Formula & Case & Method & Remark & Result \\
\hline
clean distorted cubic-phase TaN(100) & reaction MoCl5 → MoCl4* + Cl* at a full inhibitor layer of pyridine (bound by pyridine → C5H4N* + ½ H2; 5.2 per nm²), less one molecule per cell,, 1.54 nm² periodic slab model & optB88-vdW//r2SCAN+rVV10 & not checked against measurements; its electronic state is in doubt; the ideal slab's distortion is peculiar to this cell; the top may be a constrained point on the way into the layer & ETS relative to the separated reactants -2.05 eV; change in transition-state energy due to the inhibitor (inhibited − uninhibited, most favorable site on each) 4.69 eV \\
bare W(110) & reaction [C4H9S]* + SiH3(NiPr2) → NiPr2* + [C4H9S]SiH3 (SiH3(NiPr2) = (diisopropylamino)silane) at a full inhibitor layer of butanethiol (bound by BuSH → C4H9S* + ½ H2; 6.1 per nm²), 1.48 nm² cell & rev-vdW-DF2//r2SCAN+rVV10 & not checked against measurements; from a constrained structure, not a true saddle & ETS relative to the separated reactants 7.58 eV; energy barrier with respect to the adsorbed state 7.93 eV \\
bare Cu(111) & HfCl4 adsorbed on a full inhibitor layer of isopropanol (bound by iPrOH → C3H7O* + ½ H2; 3.4 per nm²), less one molecule per cell,, 1.48 nm² cell & transition-state theory on r2SCAN+rVV10 & not checked against measurements; with estimated vibrations & Arrhenius activation energy for molecular desorption (250 °C) 1.02 eV; log₁₀ of the Arrhenius prefactor for desorption of the intact molecule, in s⁻¹, at 250 °C 16.8; log10 k_des (k_des in s⁻¹) for desorption of the intact molecule at 150 °C 4.6; log10 k_des (k_des in s⁻¹) for desorption of the intact molecule at 250 °C 7.0; log10 k_des (k_des in s⁻¹) for desorption of the intact molecule at 350 °C 8.6 \\
amorphous SiO2 with 4.1 OH per nm² & reaction C8H18O3P* + H2 → OctPO3H2 + H* at a full inhibitor layer of octylphosphonic acid (bound by OctPO3H2 + OH* → PC8H18O3* + H2O; 4.1 per nm²), 1.45 nm² cell & rev-vdW-DF2//r2SCAN+rVV10 & r2SCAN+rVV10 missed its lab check on layers' densities and losses; one patch of a glass that a learned potential made; the reference surface relaxed to a lower form; the slab has a lower form & energy barrier with respect to the adsorbed state 1.47 eV; ETS relative to the separated reactants 1.42 eV; reaction energy from the separated reactants to the adsorbed products 0.70 eV; ΔE_rxn (separated reactants → separated products) 1.96 eV; product desorption energy 1.27 eV \\